According to r2SCAN+rVV10, a (10-1) slab of Ga₃W(NO₂)₄(NO₃)₁₆ [P1] (remark: perhaps lowered by a distortion) has a surface energy σ of 0.20 J/m^2.

According to r2SCAN meta-GGA, the (110) surface of ZrCo4Al [F-43m] has a surface energy σ of 2.26 J/m^2.

According to r2SCAN meta-GGA, a (102) slab of Bi₃₁FeO₃₂Se₁₆ [P4mm] (a different cut) (remark: may be polar) has a surface energy σ of 0.55 J/m^2.

According to r2SCAN meta-GGA, the (111) surface of Li2Pt5Si3 [Cmc21] has a surface energy σ of 1.20 J/m^2.

At the r2SCAN meta-GGA level, a (011) slab of KAg₂₃S₈F₈ [P1] shows a surface energy σ of 0.36 J/m^2.

At the GGA-PBEsol level, a (10-12) slab of ScAuGe [P6₃mc] shows a surface energy σ of 1.33 J/m^2.

At the r2SCAN meta-GGA level, a (103) slab of Zr₅Co₄Ni [P4/mmm] shows a surface energy σ of 2.15 J/m^2.

According to r2SCAN+rVV10, a (110) slab of cubic SrZrO₃ has a surface energy σ of 1.35 J/m^2.